DFT results

Q: What does LDA on r2SCAN+rVV10 geometries give for a tetragonal P4mm PbZr0.5Ti0.5O3(001) ferroelectric capacitor with V(001) electrodes under short-circuit boundary conditions (17 cation planes thick, ending in (Zr,Ti)O2, ordered alloy, bcc V strained to fit the film, abrupt single-domain model) (remark: the same calculation in r2SCAN+rVV10 missed its lab check; the electrode is strained by up to 5.3%; carriers spilled into the film in r2SCAN+rVV10, so barriers and fields reflect a pinned band edge, not the interface; electrons in the film probably pin an interface's barrier; includes any change in the interface's bonding)?
A: The electron barrier change ΔΦn upon polarization switching (away from the electrode minus toward it) is 0.23 eV.

Q: What does LDA on r2SCAN+rVV10 geometries give for a ferroelectric Pca2_1 Hf0.5Zr0.5O2(001) film sandwiched between W(110) electrodes under short-circuit conditions (8 cation planes thick, ordered alloy, bcc W strained to fit the film, abrupt single-domain model, polarization counted from cubic fluorite, with Ru in place of the metal of the electrode's first plane at its top interface, at the bottom electrode) (remark: the same calculation in r2SCAN+rVV10 missed its lab check; an electrode reconstructed; includes any change in the interface's bonding)?
A: The electron barrier change ΔΦn upon polarization switching (away from the electrode minus toward it) is -0.39 eV.

Task: estimate the r2SCAN+rVV10 result for a ferroelectric Pca2_1 ZrO2(001) film sandwiched between V(110) electrodes under short-circuit conditions (8 cation monolayers, bcc vanadium epitaxially strained to the film, atomically sharp interfaces, single domain, P measured from cubic fluorite) (remark: this method missed its lab check; a band edge is near the Fermi level in r2SCAN+rVV10, so carriers may spill into the film; electrons in the film probably pin an interface's barrier; includes any change in the interface's bonding).
Answer: electron barrier change ΔΦn upon polarization switching (away from the electrode minus toward it) 0.61 eV

Task: estimate the LDA on r2SCAN+rVV10 geometries result for polar o-phase (Pca21) Hf0.5Zr0.5O2(001) with IrAl(110) top and bottom contacts shorted together (film thickness 8 cation planes, chemically ordered alloy, CsCl-structured IrAl strained in-plane to match the film, atomically sharp interfaces, single-domain state, P measured from cubic fluorite) (remark: the same calculation in r2SCAN+rVV10 missed its lab check; includes any change in the interface's bonding).
Answer: electron barrier change ΔΦn upon polarization switching (away from the electrode minus toward it) -0.27 eV

Task: estimate the LDA on r2SCAN+rVV10 geometries result for a shorted metal-ferroelectric-metal structure of Pca2_1 Hf0.5Zr0.5O2(001) with Ti-terminated TiN(111) as top and bottom electrodes (8 cation planes thick, ordered alloy, rock-salt TiN strained to fit the film, abrupt single-domain model, polarization counted from cubic fluorite, with Nb in place of the metal of the electrode's first plane at its top interface, at the bottom electrode) (remark: the same calculation in r2SCAN+rVV10 missed its lab check; includes any change in the interface's bonding).
Answer: electron barrier change ΔΦn upon polarization switching (away from the electrode minus toward it) 0.48 eV

Task: estimate the RPBE on r2SCAN+rVV10 geometries result for FE Hf0.5Zr0.5O2(111) (Pca2_1) between (111)-oriented rhodium plates with no voltage across them (6 cation planes thick, ordered alloy, fcc Rh strained to fit the film, abrupt single-domain model, polarization counted from cubic fluorite, with 1 O removed for each outermost cation at its top interface, at the bottom electrode) (remark: the same calculation in r2SCAN+rVV10 missed its lab check; includes any change in the interface's bonding).
Answer: electron barrier change ΔΦn upon polarization switching (away from the electrode minus toward it) -0.18 eV

Q: What does RPBE on r2SCAN+rVV10 geometries give for a ferroelectric Pca2_1 Hf0.5Zr0.5O2(111) film sandwiched between Ru(0001) electrodes under short-circuit conditions (6 cation planes thick, ordered alloy, hcp Ru strained to fit the film, abrupt single-domain model, polarization counted from cubic fluorite, with Ge in place of all the outermost cations at its top interface, at the bottom electrode) (remark: the same calculation in r2SCAN+rVV10 missed its lab check; includes any change in the interface's bonding)?
A: The electron barrier change ΔΦn upon polarization switching (away from the electrode minus toward it) is -0.19 eV.

Task: estimate the LDA on r2SCAN+rVV10 geometries result for a shorted capacitor of polar (Pca21) ZrO2 (001) between Mo(110) electrodes (8 cation planes thick, bcc Mo strained to fit the film, abrupt single-domain model, polarization counted from cubic fluorite, with 1/2 O removed for each outermost cation at its top interface, at the top electrode) (remark: the same calculation in r2SCAN+rVV10 missed its lab check; includes any change in the interface's bonding).
Answer: electron barrier change ΔΦn upon polarization switching (away from the electrode minus toward it) 0.25 eV

Task: estimate the PBEsol with a finer k-mesh on r2SCAN+rVV10 geometries result for a wurtzite Al0.86B0.14N(0001) capacitor with Ti(0001) electrodes under short-circuit boundary conditions (t = 8 cation layers, cation-ordered alloy (minority species in zigzag chains), Ti (hcp) strained to lattice-match the film, monodomain state) (remark: the same calculation in r2SCAN+rVV10 missed its lab check; an electrode reconstructed; an interface reacted; includes any change in the interface's bonding).
Answer: electron barrier change ΔΦn upon polarization switching (away from the electrode minus toward it) -0.02 eV

Q: What does LDA on r2SCAN+rVV10 geometries give for a ferroelectric Pca2_1 Hf0.5Zr0.5O2(001) film sandwiched between Mo(110) electrodes under short-circuit conditions (8 cation planes thick, ordered alloy, bcc Mo strained to fit the film, abrupt single-domain model, polarization counted from cubic fluorite, with 1/2 H added for each outermost cation at its top interface, at the top electrode) (remark: the same calculation in r2SCAN+rVV10 missed its lab check; includes any change in the interface's bonding)?
A: The electron barrier change ΔΦn upon polarization switching (away from the electrode minus toward it) is -0.40 eV.

Task: estimate the spin-polarized r2SCAN+rVV10 on geometries relaxed without spin result for a shorted metal-ferroelectric-metal structure of Pca2_1 Hf0.5Zr0.5O2(001) with O-terminated IrO2(100) as top and bottom electrodes (10 cation planes thick, ordered alloy, rutile IrO2 strained to fit the film, abrupt single-domain model, polarization counted from cubic fluorite) (remark: the same calculation in r2SCAN+rVV10 missed its lab check; includes any change in the interface's bonding).
Answer: electron barrier change ΔΦn upon polarization switching (away from the electrode minus toward it) 2.02 eV

Q: What does PBEsol on r2SCAN+rVV10 geometries give for a shorted capacitor of wurtzite ZnO (0001) between N-ended VN(111) electrodes (8 cation planes thick, rock-salt VN strained to fit the film, abrupt single-domain model) (remark: the same calculation in r2SCAN+rVV10 missed its lab check; an electrode reconstructed; a band edge is near the Fermi level in r2SCAN+rVV10, so carriers may spill into the film; includes any change in the interface's bonding)?
A: The electron barrier change ΔΦn upon polarization switching (away from the electrode minus toward it) is 0.69 eV.

Q: What does PBEsol on r2SCAN+rVV10 geometries give for a shorted capacitor of tetragonal (P4mm) PbTiO3 (001) between Ru(0001) electrodes (11 cation planes thick, ending in TiO2, hcp Ru strained to fit the film, abrupt single-domain model) (remark: the same calculation in r2SCAN+rVV10 missed its lab check; a band edge is near the Fermi level in r2SCAN+rVV10, so carriers may spill into the film; electrons in the film probably pin an interface's barrier; includes any change in the interface's bonding)?
A: The electron barrier change ΔΦn upon polarization switching (away from the electrode minus toward it) is 0.13 eV.

Task: estimate the spin-polarized r2SCAN+rVV10 on geometries relaxed without spin result for a shorted capacitor of polar (Pca21) Hf0.5Zr0.5O2 (001) on Ti-ended TiN(111) and under Nb-ended NbN(111) (8 cation planes thick, ordered alloy, rock-salt TiN and rock-salt NbN strained to fit the film, abrupt single-domain model, polarization counted from cubic fluorite, at the top electrode) (remark: the same calculation in r2SCAN+rVV10 missed its lab check; an electrode reconstructed; electrons in the film probably pin an interface's barrier; includes any change in the interface's bonding).
Answer: electron barrier change ΔΦn upon polarization switching (away from the electrode minus toward it) 0.67 eV

Q: What does r2SCAN+rVV10 give for a ferroelectric Pca2_1 HfO2(111) film sandwiched between Ru(0001) electrodes under short-circuit conditions (6 cation planes thick, hcp Ru strained to fit the film, abrupt single-domain model, polarization counted from cubic fluorite, with 1/2 O removed for each outermost cation at its top interface, at the top electrode) (remark: this method missed its lab check; includes any change in the interface's bonding)?
A: The electron barrier change ΔΦn upon polarization switching (away from the electrode minus toward it) is 0.10 eV and the effective screening length λ_eff is 0.013 angstrom.

Q: What does TASK on r2SCAN+rVV10 geometries give for a short-circuited Pt(111)/wurtzite Al0.67Sc0.33N(0001)/Pt(111) capacitor (8 cation planes thick, ordered alloy with zigzag chains of the rarer cation, fcc Pt strained to fit the film, abrupt single-domain model, with Ti in place of the metal of the electrode's first plane at its top interface, at the bottom electrode) (remark: the same calculation in r2SCAN+rVV10 missed its lab check; an electrode reconstructed; includes any change in the interface's bonding)?
A: The electron barrier change ΔΦn upon polarization switching (away from the electrode minus toward it) is -0.58 eV.